DFT results

Q: What does r²SCAN give for La4PdZn in No. 216?
A: The plasma frequency is 1.29 eV, the rms Fermi velocity is 1.47 ×10⁵ m/s and the resistivity times mean free path is 47.6 ×10⁻¹⁶ Ω m².

Q: What does r²SCAN give for La5YN5 in No. 12?
A: The plasma frequency is 3.81 eV, the rms Fermi velocity is 5.78 ×10⁵ m/s, the resistivity times mean free path is 19.9 ×10⁻¹⁶ Ω m², the lowest plasma frequency is 3.13 eV, the highest plasma frequency is 4.80 eV and the resistivity times mean free path along best axis is 12.4 ×10⁻¹⁶ Ω m².

Q: What does r2SCAN+U give for Ca2MnAlO5 in No. 46?
A: The plasma frequency is 1.45 eV, the rms Fermi velocity is 3.95 ×10⁵ m/s, the resistivity times mean free path is 102 ×10⁻¹⁶ Ω m², the lowest plasma frequency is 1.21 eV, the highest plasma frequency is 1.66 eV and the resistivity times mean free path along best axis is 93.0 ×10⁻¹⁶ Ω m².

Q: What does r²SCAN give for Ti2PdAs2 in No. 194?
A: The plasma frequency is 1.68 eV, the rms Fermi velocity is 2.36 ×10⁵ m/s, the resistivity times mean free path is 49.3 ×10⁻¹⁶ Ω m², the lowest plasma frequency is 1.57 eV, the highest plasma frequency is 1.89 eV and the resistivity times mean free path along best axis is 39.7 ×10⁻¹⁶ Ω m².

Task: estimate the r²SCAN result for YAg3 in No. 139.
Answer: plasma frequency 5.09 eV, rms Fermi velocity 6.08 ×10⁵ m/s, resistivity times mean free path 12.7 ×10⁻¹⁶ Ω m², lowest plasma frequency 4.15 eV, highest plasma frequency 5.49 eV and resistivity times mean free path along best axis 11.1 ×10⁻¹⁶ Ω m²

Q: What does r²SCAN give for Nb2Pt9Cu in No. 123?
A: The plasma frequency is 2.77 eV, the rms Fermi velocity is 3.24 ×10⁵ m/s, the resistivity times mean free path is 24.0 ×10⁻¹⁶ Ω m², the lowest plasma frequency is 2.62 eV, the highest plasma frequency is 2.84 eV and the resistivity times mean free path along best axis is 23.4 ×10⁻¹⁶ Ω m².

Q: What does r²SCAN give for Pd5Sb in No. 12?
A: The plasma frequency is 4.81 eV, the rms Fermi velocity is 5.33 ×10⁵ m/s, the resistivity times mean free path is 11.9 ×10⁻¹⁶ Ω m², the lowest plasma frequency is 4.38 eV, the highest plasma frequency is 5.28 eV and the resistivity times mean free path along best axis is 10.1 ×10⁻¹⁶ Ω m².

Task: estimate the r²SCAN result for Hf6Al6N in No. 227.
Answer: plasma frequency 2.41 eV, rms Fermi velocity 2.83 ×10⁵ m/s and resistivity times mean free path 26.1 ×10⁻¹⁶ Ω m²

Task: estimate the r²SCAN result for Y4Mg3Co in No. 123.
Answer: plasma frequency 3.09 eV, rms Fermi velocity 3.69 ×10⁵ m/s, resistivity times mean free path 21.7 ×10⁻¹⁶ Ω m², lowest plasma frequency 2.30 eV, highest plasma frequency 3.41 eV and resistivity times mean free path along best axis 18.6 ×10⁻¹⁶ Ω m²

Task: estimate the r²SCAN result for Rh5Ga2P in Pbam.
Answer: plasma frequency 2.83 eV, rms Fermi velocity 2.69 ×10⁵ m/s, resistivity times mean free path 17.9 ×10⁻¹⁶ Ω m², lowest plasma frequency 2.29 eV, highest plasma frequency 3.32 eV and resistivity times mean free path along best axis 13.8 ×10⁻¹⁶ Ω m²

Q: What does r²SCAN give for Sc3Pt3Zn2 in No. 193?
A: The plasma frequency is 3.42 eV, the rms Fermi velocity is 3.83 ×10⁵ m/s, the resistivity times mean free path is 17.3 ×10⁻¹⁶ Ω m², the lowest plasma frequency is 3.15 eV, the highest plasma frequency is 3.55 eV and the resistivity times mean free path along best axis is 16.9 ×10⁻¹⁶ Ω m².

Q: What does r2SCAN+rVV10 give for MnTeSe4 in No. 10?
A: The plasma frequency is 1.99 eV, the rms Fermi velocity is 3.76 ×10⁵ m/s, the resistivity times mean free path is 50.1 ×10⁻¹⁶ Ω m², the lowest plasma frequency is 1.63 eV, the highest plasma frequency is 2.46 eV and the resistivity times mean free path along best axis is 35.1 ×10⁻¹⁶ Ω m².

Q: What does r²SCAN give for La2IrZnC in P4/mmm?
A: The plasma frequency is 4.21 eV, the rms Fermi velocity is 5.12 ×10⁵ m/s, the resistivity times mean free path is 15.6 ×10⁻¹⁶ Ω m², the lowest plasma frequency is 4.08 eV, the highest plasma frequency is 4.46 eV and the resistivity times mean free path along best axis is 13.8 ×10⁻¹⁶ Ω m².

Task: estimate the r²SCAN result for TaRu3 in P63/mmc.
Answer: plasma frequency 5.06 eV, rms Fermi velocity 3.28 ×10⁵ m/s, resistivity times mean free path 7.40 ×10⁻¹⁶ Ω m², lowest plasma frequency 4.35 eV, highest plasma frequency 6.24 eV and resistivity times mean free path along best axis 4.68 ×10⁻¹⁶ Ω m²

Task: estimate the r2SCAN+rVV10 result for Rb4Zn7As7 in Cmcm.
Answer: plasma frequency 1.93 eV, rms Fermi velocity 5.97 ×10⁵ m/s, resistivity times mean free path 83.0 ×10⁻¹⁶ Ω m², lowest plasma frequency 0.14 eV, highest plasma frequency 3.30 eV and resistivity times mean free path along best axis 29.1 ×10⁻¹⁶ Ω m²

Q: What does r²SCAN give for VCoGa5 in No. 123?
A: The plasma frequency is 3.75 eV, the rms Fermi velocity is 4.23 ×10⁵ m/s, the resistivity times mean free path is 16.2 ×10⁻¹⁶ Ω m², the lowest plasma frequency is 2.67 eV, the highest plasma frequency is 4.19 eV and the resistivity times mean free path along best axis is 13.5 ×10⁻¹⁶ Ω m².